Calculated properties

Na (110) deposited on ZrSiS (001) / r2SCAN+rVV10 / work of separation per unit area 0.904 J/m^2 / d_min (film–substrate) 2.85 Å / contact potential difference -1.89 eV
MoSe₂ (0001) deposited on ZnO (0001)A / r2SCAN+rVV10 / work of separation per unit area 0.584 J/m^2 / d_min (film–substrate) 2.74 Å / interfacial dipole shift -0.510 eV
Ag (111) deposited on ZnWO₄ (010) / r2SCAN+rVV10 / d_min (film–substrate) 2.47 Å / interfacial dipole shift 0.170 eV
GeAsSe (001) deposited on Li₂ZrF₆ (20-21) / r2SCAN+rVV10 / work of separation per unit area 0.133 J/m^2 / d_min (film–substrate) 2.86 Å / interfacial dipole shift 0.0941 eV
NbFeSb (space group F-43m), (331) surface, no spin / DFT-r2SCAN (remark: may be polar) / surface energy per unit area 2.23 J/m^2
Rb₂O (110) on a CuGaSe₂ (110) substrate / r2SCAN+rVV10 with HSE06 band edges / valence band lineup (Rb₂O measured from CuGaSe₂) -0.548 eV / conduction band lineup (Rb₂O measured from CuGaSe₂) 0.834 eV
Mo₀.₇₅W₀.₂₅Se₂/ZrSSe bilayer / r2SCAN+rVV10 with HSE06 band edges / conduction band lineup (Mo₀.₇₅W₀.₂₅Se₂ measured from ZrSSe) 1.14 eV
SrMg₂N₂ (10-11) deposited on MoSe₂ (0001), fit 2 / r2SCAN+rVV10 / work of separation per unit area 0.523 J/m^2 / d_min (film–substrate) 2.81 Å / interfacial dipole shift -1.22 eV
cubic ZrO₂ (111) deposited on Bi₂Se₃ (0001) / r2SCAN+rVV10 / work of separation per unit area 0.290 J/m^2 / d_min (film–substrate) 3.10 Å / interfacial dipole shift 0.0722 eV
GdGaO₃ (001) deposited on Si (110) / r2SCAN+rVV10 / work of separation per unit area 2.08 J/m^2 / d_min (film–substrate) 1.77 Å / interfacial dipole shift -1.85 eV
I4/mcm RbN3(112) on I-42d CuGaTe2(110) / r2SCAN+rVV10 with HSE06 band edges / valence band lineup (RbN₃ measured from CuGaTe₂) -2.65 eV / conduction band lineup (RbN₃ measured from CuGaTe₂) 1.71 eV
InVO₄ (001) deposited on Ge₃N₄ (10-10) / r2SCAN+rVV10 / work of separation per unit area 1.69 J/m^2 / d_min (film–substrate) 1.76 Å / interfacial dipole shift 0.598 eV